{"compound": "magnesium indium titanium nitride (MgIn2TiN4)", "space_group": "P-6m2, no. 187", "system": "(11-20) surface, film thickness 5.3 Å", "method": "PET-OMat-S (machine-learned potential)", "specific surface energy [J m⁻²]": 1.37}
{"compound": "zirconium titanium nitride (ZrTiN)", "space_group": "Cmmm, no. 65", "system": "Se atom occupying a N lattice site (next to 4 Ti and 2 Zr), substituted fraction x = 1/8", "method": "PBE", "electronic density of states near the Fermi level (within about 0.4 eV) [states/eV per atom]": 0.555}
{"compound": "TiCo", "space_group": "Pm-3m", "system": "(110) surface, 6.2 Å film", "method": "PBEsol", "average nearest-neighbour interatomic distance [Å]": 2.467, "height difference between the highest and lowest nuclei in the film [Å]": 4.280, "min. internuclear distance [Å]": 2.377}
{"compound": "Na3SbO3", "space_group": "I-43m", "system": "neutral Li interstitial, 28-atom cell", "method": "PBEsol", "max. displacement of host atoms [Å]": 0.372}